Computed values

Q: What does r2SCAN+rVV10 give for the tantalum niobium oxide TaNbO5 (Pnma)?
A: The energy of formation is -2.89 eV/atom.

Q: What does B3LYP give for SeSi2 (Cmcm)?
A: The energy of formation is -0.20 eV/atom.

Task: estimate the G0W0@r2SCAN (with r2SCAN's spin-orbit coupling added) result for chalcopyrite silver gallium ditelluride.
Answer: calculated excess of the least direct gap over the band gap by G0W0 with spin-orbit coupling 0.00 eV

Q: What does r2SCAN+U give for the lanthanum iron aluminum oxide La2FeAlO6 (P2_1/c) (temperature: 300)?
A: The share of the heat-carrying phonons' scattering that is by four-phonon collisions at 300 K by the Boltzmann equation in r2SCAN+U is 8.7 % and the free path beyond which half of the heat is carried at 300 K by the Boltzmann equation in r2SCAN+U is 18.4 nm.